crystal  space group  method  result
Cl8MgTl6  Fm-3m  r2SCAN+rVV10  mean Tl Bader volume 32.1 Å^3; mean Mg Bader volume 5.7 Å^3; mean Cl Bader volume 31.6 Å^3
FrPd2Sb  Pmmn  r2SCAN+rVV10  mean Fr Bader volume 43.2 Å^3; mean Pd Bader volume 23.1 Å^3; mean Sb Bader volume 28.4 Å^3
HfTi2Se6  P-31m  r2SCAN+rVV10  mean Hf Bader volume 12.8 Å^3; mean Ti Bader volume 9.6 Å^3; mean Se Bader volume 29.4 Å^3
Al4PdPt3  R3  r²SCAN  mean Pd Bader volume 20.4 Å^3; mean Pt Bader volume 24.7 Å^3; mean Al Bader volume 5.3 Å^3
Ge2NiPt  Pmn21  r²SCAN  mean Ni Bader volume 12.1 Å^3; mean Pt Bader volume 19.2 Å^3; mean Ge Bader volume 14.3 Å^3
FePt3  I4/mmm  r²SCAN  mean Fe Bader volume 9.6 Å^3; mean Pt Bader volume 16.4 Å^3
C11H11ClFeSi  Cc  r2SCAN+rVV10  mean Fe Bader volume 10.4 Å^3; mean Si Bader volume 4.6 Å^3; mean C Bader volume 11.8 Å^3; mean H Bader volume 6.7 Å^3; mean Cl Bader volume 34.8 Å^3
MgNiSrZn2  Imm2  r²SCAN  mean Sr Bader volume 19.3 Å^3; mean Mg Bader volume 8.1 Å^3; mean Ni Bader volume 24.7 Å^3; mean Zn Bader volume 24.7 Å^3
K2Sc2US6  C2/m  r2SCAN+rVV10  mean K Bader volume 21.6 Å^3; mean Sc Bader volume 10.2 Å^3; mean U Bader volume 19.3 Å^3; mean S Bader volume 32.3 Å^3
Cu5Pt2  C2/m  r²SCAN  mean Pt Bader volume 17.3 Å^3; mean Cu Bader volume 10.8 Å^3
GaIn4Pd  I41/amd  r²SCAN  mean Pd Bader volume 22.3 Å^3; mean In Bader volume 23.7 Å^3; mean Ga Bader volume 21.4 Å^3
BaPd2Ga2Al  Cmcm  r²SCAN  mean Ba Bader volume 26.3 Å^3; mean Pd Bader volume 22.5 Å^3; mean Ga Bader volume 19.4 Å^3; mean Al Bader volume 10.2 Å^3
S4Sc8Se3  C2/m  r²SCAN  mean Sc Bader volume 13.2 Å^3; mean Se Bader volume 29.0 Å^3; mean S Bader volume 25.8 Å^3
V8Cr2Mn  C2/m  r²SCAN  mean V Bader volume 12.1 Å^3; mean Cr Bader volume 14.2 Å^3; mean Mn Bader volume 14.8 Å^3
Cr2LuO8Y  F222  r2SCAN+U  mean Lu Bader volume 11.5 Å^3; mean Y Bader volume 11.8 Å^3; mean Cr Bader volume 7.6 Å^3; mean O Bader volume 14.5 Å^3
CdCl6TlTm  P-31c  r2SCAN+rVV10  mean Tl Bader volume 32.6 Å^3; mean Tm Bader volume 13.8 Å^3; mean Cd Bader volume 15.9 Å^3; mean Cl Bader volume 33.2 Å^3
Ge4Ni4Sc3  Immm  r²SCAN  mean Sc Bader volume 11.0 Å^3; mean Ni Bader volume 14.9 Å^3; mean Ge Bader volume 18.8 Å^3
Cl6NbV  P-31m  r2SCAN+U+rVV10  mean Nb Bader volume 11.7 Å^3; mean V Bader volume 10.6 Å^3; mean Cl Bader volume 28.8 Å^3
Cu2In2Sn  C2/c  r²SCAN  mean Cu Bader volume 15.4 Å^3; mean In Bader volume 22.6 Å^3; mean Sn Bader volume 24.9 Å^3
Ga8InZn6  R-3  r²SCAN  mean Zn Bader volume 16.2 Å^3; mean In Bader volume 23.9 Å^3; mean Ga Bader volume 17.9 Å^3
LaSnZn  P-6m2  r²SCAN  mean La Bader volume 24.8 Å^3; mean Zn Bader volume 20.7 Å^3; mean Sn Bader volume 33.6 Å^3
BaLaS2  P63/mmc  r2SCAN+rVV10  mean Ba Bader volume 28.2 Å^3; mean La Bader volume 22.7 Å^3; mean S Bader volume 31.2 Å^3
Al2Au4CuLa  R-3m  r²SCAN  mean La Bader volume 22.0 Å^3; mean Cu Bader volume 11.0 Å^3; mean Au Bader volume 25.4 Å^3; mean Al Bader volume 8.5 Å^3
B2BaO6Ru  R-3  r²SCAN  mean Ba Bader volume 24.1 Å^3; mean Ru Bader volume 10.7 Å^3; mean B Bader volume 1.7 Å^3; mean O Bader volume 14.3 Å^3
Co2Ge2Y  I4/mmm  r²SCAN  mean Y Bader volume 15.0 Å^3; mean Co Bader volume 13.8 Å^3; mean Ge Bader volume 18.1 Å^3
Rh5Pt  P4/mmm  r²SCAN  mean Rh Bader volume 13.7 Å^3; mean Pt Bader volume 15.6 Å^3
Ag2Pt2O7  Fd-3m  r²SCAN  mean Ag Bader volume 14.2 Å^3; mean Pt Bader volume 11.9 Å^3; mean O Bader volume 10.7 Å^3
F7IrY  P21/c  r²SCAN  mean Y Bader volume 11.8 Å^3; mean Ir Bader volume 12.1 Å^3; mean F Bader volume 14.2 Å^3
AgCaF4  I41/a  r²SCAN  mean Ag Bader volume 16.9 Å^3; mean Ca Bader volume 11.2 Å^3; mean F Bader volume 13.3 Å^3
AgRhSc3  Cmcm  r²SCAN  mean Sc Bader volume 13.7 Å^3; mean Rh Bader volume 29.0 Å^3; mean Ag Bader volume 25.7 Å^3
CrGeIr2  I4/mmm  r²SCAN  mean Ir Bader volume 17.2 Å^3; mean Cr Bader volume 9.1 Å^3; mean Ge Bader volume 11.8 Å^3
Cr3LiO8  C2/m  r2SCAN+U  mean Li Bader volume 3.2 Å^3; mean Cr Bader volume 7.3 Å^3; mean O Bader volume 14.4 Å^3